DFT results

When AuIn2Sn2 (I4/mmm) is calculated with PET-OMAD-S (machine-learned potential) (remark: without LO-TO splitting), the highest zone-center phonon frequency is 116 cm-1.